Formula	Symmetry	Case	Method	Remark	Result
reaction HMe-amd* → Me-amd* + H* on Co(0001)	-	HMe-amd: N,N'-dimethylacetamidine, Me-amd: N,N'-dimethylacetamidinate	rev-vdW-DF2	this method missed its lab check	barrier height from the adsorbed reactant to the transition state 0.53 eV; ETS relative to the gas-phase reactant -1.00 eV
Si2H6 adsorbed on bare bixbyite In2O3(111)	-	coverage 0.56 per nm², reacted: split into 2 × SiH3 (on O), 1 Si-Si bond opened	r2SCAN+rVV10	not checked against measurements; electrons probably enter the slab's conduction band, so it's sensitive to the cell and method; other products may be lower	reactive adsorption energy from the gas (negative if exothermic) -3.68 eV
vacuum-separated Hf0.5Zr0.5O2 (101) slab containing 8 cation planes and constructed from the non-centrosymmetric orthorhombic structure (space group Pca2_1)	-	spontaneous polarization along c, Hf/Zr/Hf/Zr plane sequence, top and bottom surfaces each with 1 HF added per 37 Å²	r2SCAN+rVV10	not checked against measurements; includes the effect of the field from its faces' net charge; it may have no barrier to the lower form; only metastable	slab energy in excess of the bulk crystal and free HF at 0 K, divided by the total area of both surfaces 0.906 J/m²; formation energy relative to monoclinic P21/c bulk and gas-phase HF at 0 K 298.7 meV per cation; E_rel with respect to the lowest minimum located for this film 32 meV per cation
Si(OEt)4 adsorbed on Si(111), with one Cl on each top Si atom	-	coverage 0.87 per nm², intact	RPBE-D3//r2SCAN+rVV10	not checked against measurements	energy of adsorption, negative when adsorption is favorable -0.59 eV
amorphous InGaZnO4 with 6.9 OH per nm²	-	band of the antisymmetric deformation of CH3 bonded to Ga (4 modes per cell) at the reacting site before the step O-GaMe2* + H2O → O-GaMe(OH)* + CH4 (earlier: GaMe3 binds at O-H and loses Me as CH4), 1.2 nm² cell	r2SCAN+rVV10	not checked against measurements; one small patch, and a learned potential made the glass	integrated IR absorption intensity per cell, polarised along the surface normal 3.4 km/mol
InNi2Lu2	No. 65	cell chosen so that a < b	RPBE	not checked against measurements	ballistic conductance per unit area across the (001) plane 0.532 ×10¹⁵ S/m²; ballistic conductance per unit area across the (100) plane 0.607 ×10¹⁵ S/m²; ballistic conductance per unit area across the (010) plane 0.330 ×10¹⁵ S/m²; ballistic conductance per unit area across the (110) plane 0.604 ×10¹⁵ S/m²; ballistic conductance per unit area across the (101) plane 0.656 ×10¹⁵ S/m²; ballistic conductance per unit area across the (011) plane 0.537 ×10¹⁵ S/m²
the reaction Al(CH3)3Cl* → Al(CH3)2Cl* + CH3* on Ni(111)	-	-	harmonic transition-state theory on rev-vdW-DF2	this method missed its lab check on barriers; a bond is so stretched that an adsorbate may be little more than its pieces; only an estimate, as no saddle converged	log10 of the forward rate constant in s⁻¹ at 200 °C 12.2; log10 of the forward rate constant in s⁻¹ at 300 °C 12.2; log10 of the forward rate constant in s⁻¹ at 400 °C 12.2
a-Ga-Zn-O (cation ratio Ga:Zn = 1:2)	-	O atom (bonded to 2 Ga and 1 Zn at 1.85 to 1.96 Å), non-defective cell, melt-quench realization 4	r²SCAN	such values missed their lab check; a learned potential made the glass	electric quadrupole coupling constant C_Q of the O-17 nucleus 4.11 MHz; asymmetry parameter η of the electric field gradient tensor 0.44
MoP(PF3)3/β-Mo2N(001) (mixed Mo/N termination)	-	-	r2SCAN+rVV10//rev-vdW-DF2	the same calculation in rev-vdW-DF2 missed its lab check; some starts fell apart, so it may be short-lived	reaction energy to form it from solid molybdenum and gaseous HF, PH3 and H2 -10.86 eV
ordered Mg0.5Zn0.5Se	No. 115	copper on the zinc site, atomically ordered alloy	HSE	-	nearest-neighbor Cu-Se distance (charge state +1) 2.40 angstrom; displacement of Cu from the lattice site in charge state +1 0.03 angstrom; nearest-neighbor Cu-Se distance (charge state 0) 2.43 angstrom; displacement of Cu from the lattice site in charge state 0 0.03 angstrom; nearest-neighbor Cu-Se distance (charge state -1) 2.45 angstrom; displacement of Cu from the lattice site in charge state -1 0.01 angstrom
bare wurtzite ZnO(10-10) surface	-	surface Zn atom (bonded to 4 O; 1.1 Å below the adsorbate-free surface's top heavy atom) beside the adsorbed product of the step AlMe2* → AlMe* + Me* (earlier: AlMe3 monomer dissociates at its bond to Me), adsorption density 0.75 nm⁻²	r2SCAN+rVV10	the product may have lower forms	min. Zn-O bond distance 1.90 angstrom; largest bond length d(Zn–O) 2.06 angstrom
monoclinic HfO2	P21/c	Pd on Hf's site, charge +2, spin 1, about C1 symmetry, nucleus: O with 3 Hf at 2.03 to 2.19 Å, 2.7 Å from the atom with the most spin	r2SCAN on HSE06 geometries	-	¹⁷O quadrupole coupling constant -1.79 MHz; Voronoi spin population of the atom 0.093 electrons